GGA-PBEsol run on NbO4V (space group P2_1/c, no. 14), FM spin arrangement finished: near-Fermi-level density of states (DOS, window half-width ≈ 0.4 eV) = 0.448 states/eV per atom, spin polarization near E_F = 79.16 %, largest atomic spin magnetic moment = 1.364 μB
RPBE run on eta-Fe5Si3, (0001)-plane biaxial strain: +2% finished: near-Fermi-level density of states (DOS, window half-width ≈ 0.4 eV) = 0.839 states/eV per atom, spin polarization near E_F = -56.96 %, largest atomic spin magnetic moment = 1.958 μB; vs observed: unstrained Fe5Si3 (Mn5Si3 type, P63/mcm): ordered moment 1.05 μB (for Fe, one of two inequivalent Fe sites)
LDA run on Se5Sn3TaTe3 (space group Pm, no. 6) finished: near-Fermi-level density of states (DOS, window half-width ≈ 0.4 eV) = 0.483 states/eV per atom
GGA-PBEsol run on Al2CoRu (space group I4_1/amd, no. 141) finished: near-Fermi-level density of states (DOS, window half-width ≈ 0.4 eV) = 0.559 states/eV per atom, energy difference ΔE with respect to the P4/mmm arrangement having 33% dissimilar-atom pairs = -6.490 meV atom⁻¹
GFN1-xTB (tight binding) run on MoNb2S8W (space group Pmm2, no. 25), uniaxially strained by +3% along [100], zero transverse strain (remark: doubtful: this method may have relaxed the cell to another structure than the given one) finished: near-Fermi-level density of states (DOS, window half-width ≈ 0.4 eV) = 0.583 states/eV per atom, total energy per atom referenced to zero strain = 6.188 meV atom⁻¹, applied uniaxial stress (σ > 0 for tension) = 3.566 GPa
GGA-PBEsol run on SnMgS2 (space group P4mm), at 4 GPa (remark: doubtful) finished: near-Fermi-level density of states (DOS, window half-width ≈ 0.4 eV) = 0.108 states/eV per atom
GGA-PBE run on ZrTi2NbSi8 (space group Pm), +1% uniaxial strain along [100] finished: near-Fermi-level density of states (DOS, window half-width ≈ 0.4 eV) = 0.366 states/eV per atom, total energy per atom referenced to zero strain = 0.917 meV atom⁻¹, applied uniaxial stress (σ > 0 for tension) = 1.891 GPa
MS2 run on W2Ti2SeSTe6 (space group Pm) finished: near-Fermi-level density of states (DOS, window half-width ≈ 0.4 eV) = 0.377 states/eV per atom
PBE+D3(BJ) run on SSe7VZr3 (space group P3m1, no. 156) finished: near-Fermi-level density of states (DOS, window half-width ≈ 0.4 eV) = 0.334 states/eV per atom, spin polarization near E_F = 50.42 %, largest atomic spin magnetic moment = 1.239 μB
GGA-PBEsol run on Ge3Sb8Si2Sn (space group Pm, no. 6) finished: near-Fermi-level density of states (DOS, window half-width ≈ 0.4 eV) = 0.316 states/eV per atom
PBE+D3(BJ) run on As2ClP (space group P3m1, no. 156), same cell size and shape as As2PBr finished: near-Fermi-level density of states (DOS, window half-width ≈ 0.4 eV) = 0.378 states/eV per atom
TPSS run on MoN2Ti (space group P-6, no. 174), (0001)-plane biaxial strain: +1.6% finished: near-Fermi-level density of states (DOS, window half-width ≈ 0.4 eV) = 0.295 states/eV per atom
LDA run on In6Nb4Si3Zn3 (space group Pmm2, no. 25) finished: near-Fermi-level density of states (DOS, window half-width ≈ 0.4 eV) = 0.360 states/eV per atom
LDA run on ZrScPb2 (space group Pmmm) finished: near-Fermi-level density of states (DOS, window half-width ≈ 0.4 eV) = 0.763 states/eV per atom
GGA-PBE run on Al8Ni2PtRu (space group C2, no. 5), strained +2.25% in shear between [010] and [100] finished: near-Fermi-level density of states (DOS, window half-width ≈ 0.4 eV) = 0.453 states/eV per atom, total energy per atom referenced to zero strain = 1.248 meV atom⁻¹, τ = 1.165 GPa
r²SCAN run on NbRuCo2 (space group Pmm2) finished: near-Fermi-level density of states (DOS, window half-width ≈ 0.4 eV) = 0.927 states/eV per atom
GGA-PBEsol run on Ge5Sn7 (space group Cm, no. 8) finished: near-Fermi-level density of states (DOS, window half-width ≈ 0.4 eV) = 0.154 states/eV per atom
GGA-PBE run on HfNb2O10Zr2 (space group R-3m, no. 166) (remark: doubtful) finished: near-Fermi-level density of states (DOS, window half-width ≈ 0.4 eV) = 0.519 states/eV per atom
GGA-PBEsol run on Ni3Pd4 (space group R-3m, no. 166), treated as non-magnetic (remark: doubtful) finished: near-Fermi-level density of states (DOS, window half-width ≈ 0.4 eV) = 1.894 states/eV per atom
GFN1-xTB (tight binding) run on TaNbW2S8 (space group Pmm2) finished: near-Fermi-level density of states (DOS, window half-width ≈ 0.4 eV) = 0.519 states/eV per atom, arithmetic mean of the Voigt and Reuss shear moduli = 21.59 GPa, Young's modulus (Voigt–Reuss–Hill average) = 57.73 GPa, VRH Poisson's ratio = 0.337
WC run on FeO2Sr (space group P4/mmm, no. 123), (100)-layered antiferromagnetic order (remark: doubtful) finished: near-Fermi-level density of states (DOS, window half-width ≈ 0.4 eV) = 0.521 states/eV per atom
PBE+D3(BJ) run on Si8C7Ge (space group Pm), +1% biaxial strain in the (001) plane, other dimensions held finished: near-Fermi-level density of states (DOS, window half-width ≈ 0.4 eV) = 0.081 states/eV per atom
GGA-PBE run on AgAu2Sn3 (space group P-3m1, no. 164) finished: near-Fermi-level density of states (DOS, window half-width ≈ 0.4 eV) = 0.347 states/eV per atom
r²SCAN run on C2SiTa3 (space group P6_3/mmc, no. 194) finished: near-Fermi-level density of states (DOS, window half-width ≈ 0.4 eV) = 0.434 states/eV per atom